DFT results

Crystal & Space group & System & Method & Remark & Result \\
\hline
SiO$_2$(101) (α-cristobalite, 4.9 single silanols/nm²) & - & reaction O-Zr(NMe2)(OH)2* + H2O → O-Zr(OH)3* + HNMe2 (co-reactant's ligand exchange; following O-H* + Zr(NMe2)4 → O-Zr(NMe2)3* + HNMe2 and then O-Zr(NMe2)3* + H2O → O-Zr(NMe2)2(OH)* + HNMe2 and then O-Zr(NMe2)2(OH)* + H2O → O-Zr(NMe2)(OH)2* + HNMe2; the grafted Zr is bonded to one O and one OH of the surface), cell area 1.63 nm² & r2SCAN+rVV10 & not checked against measurements & adsorption energy before reaction (negative if bound) -0.89 eV; reaction energy (from the separated reactants to the separated products) -0.54 eV; reaction energy (from the separated reactants to the adsorbed products, before desorption) -1.60 eV; desorption energy of the gaseous product 1.06 eV \\
monoclinic HfO$_2$ & P2$_1$/c & Os on the Hf site, charge +3, spin 1/2, about C1 symmetry, nucleus: O with 1 Os at 2.16 Å, 3 Hf at 2.19 to 2.29 Å and 1 O at 2.47 Å, 2.16 Å from the atom with the most spin & DD-PBE0 on HSE06 geometries & - & isotropic ¹⁷O hyperfine coupling a -2.13 MHz; axial ¹⁷O hyperfine coupling b (A∥ = a + 2b) -3.64 MHz; quadrupole coupling eQVzz/h of ¹⁷O -5.12 MHz; net spin on the atom (in its Voronoi cell) 0.018 electrons \\